{"formula": "ordered AgIn0.5Al0.5Te2", "sg": "I-4", "xc": "HSE06", "electron effective mass [electron masses]": 0.12}
{"formula": "CsPbIrH6", "sg": "P3m1", "xc": "PBEsol", "electron effective mass [electron masses]": 0.96}
{"formula": "OsTeSe", "sg": "Pmn2_1", "xc": "r²SCAN", "electron effective mass [electron masses]": 0.42}
{"formula": "LiGaSe2", "sg": "I-42d", "xc": "PBEsol", "electron effective mass [electron masses]": 0.23}
{"formula": "Rb2BiOF5", "sg": "I4mm", "xc": "PBEsol", "electron effective mass [electron masses]": 1.07}
{"formula": "HfSn2S3Se3", "sg": "P3m1", "xc": "rVV10", "electron effective mass [electron masses]": 0.45}
{"formula": "InGaSe3", "sg": "Cmc2_1", "xc": "PBEsol+D3(BJ)", "electron effective mass [electron masses]": 0.11}
{"formula": "AgCuZnGeS4", "sg": "I-4", "xc": "LDA", "electron effective mass [electron masses]": 0.09}